ThIr2Zn2 in P4/mmm
functional: r2SCAN
interband contribution to ε2 at 3 eV: 14
interband contribution to ε2 at 5 eV: 8.5

NaCu3MnS4 in P-43m
functional: r2SCAN
interband contribution to ε2 at 3 eV: 2.7
interband contribution to ε2 at 5 eV: 3.1

Pt2AgZn6 in C2/m
functional: r2SCAN
interband contribution to ε2 at 3 eV: 9.5
interband contribution to ε2 at 5 eV: 6.3

PdCuAuGa in Pmmm
functional: r2SCAN
interband contribution to ε2 at 3 eV: 9.4
interband contribution to ε2 at 5 eV: 7.1

Ca6ZnIn5 in Cmmm
functional: r2SCAN
interband contribution to ε2 at 0.5 eV: 22
interband contribution to ε2 at 0.75 eV: 8.8
interband contribution to ε2 at 1 eV: 11
interband contribution to ε2 at 1.25 eV: 14
interband contribution to ε2 at 1.5 eV: 17
interband contribution to ε2 at 2 eV: 11

Ta4AuSiC2 in P-6m2
functional: r2SCAN
interband contribution to ε2 at 0.5 eV: 36
interband contribution to ε2 at 0.75 eV: 39
interband contribution to ε2 at 1 eV: 40
interband contribution to ε2 at 1.25 eV: 41
interband contribution to ε2 at 1.5 eV: 38
interband contribution to ε2 at 2 eV: 18

La2PdAu3Sn2 in P3m1
functional: r2SCAN
interband contribution to ε2 at 3 eV: 12
interband contribution to ε2 at 5 eV: 7.7

Ba3Cu11 in Immm
functional: r2SCAN
interband contribution to ε2 at 3 eV: 8.4
interband contribution to ε2 at 5 eV: 4.3

Sc3Sb2S in P-3m1
functional: r2SCAN
interband contribution to ε2 at 3 eV: 11
interband contribution to ε2 at 5 eV: 7.4

La4AsTe2Se in P2/m
functional: r2SCAN+rVV10
interband contribution to ε2 at 0.5 eV: 40
interband contribution to ε2 at 0.75 eV: 28
interband contribution to ε2 at 1 eV: 9.6
interband contribution to ε2 at 1.25 eV: 4.0
interband contribution to ε2 at 1.5 eV: 2.5
interband contribution to ε2 at 2 eV: 2.1

TaPt9Zn2 in P4/mmm
functional: r2SCAN
interband contribution to ε2 at 3 eV: 18
interband contribution to ε2 at 5 eV: 7.3

Sr2MgIn in Fm-3m
functional: r2SCAN
interband contribution to ε2 at 0.5 eV: 51
interband contribution to ε2 at 0.75 eV: 30
interband contribution to ε2 at 1 eV: 16
interband contribution to ε2 at 1.25 eV: 14
interband contribution to ε2 at 1.5 eV: 16
interband contribution to ε2 at 2 eV: 17

Hf2RhPt in Cmcm
functional: r2SCAN
interband contribution to ε2 at 0.5 eV: 47
interband contribution to ε2 at 0.75 eV: 31
interband contribution to ε2 at 1 eV: 28
interband contribution to ε2 at 1.25 eV: 23
interband contribution to ε2 at 1.5 eV: 21
interband contribution to ε2 at 2 eV: 19

Zr5PdBi3 in P6_3/mcm
functional: r2SCAN
interband contribution to ε2 at 0.5 eV: 63
interband contribution to ε2 at 0.75 eV: 43
interband contribution to ε2 at 1 eV: 34
interband contribution to ε2 at 1.25 eV: 25
interband contribution to ε2 at 1.5 eV: 22
interband contribution to ε2 at 2 eV: 18

Sr4Sb2N in I4/mmm
functional: r2SCAN+rVV10
interband contribution to ε2 at 3 eV: 4.6
interband contribution to ε2 at 5 eV: 7.8

Sr2Au3Sn6 in P-62m
functional: r2SCAN
interband contribution to ε2 at 3 eV: 18
interband contribution to ε2 at 5 eV: 3.7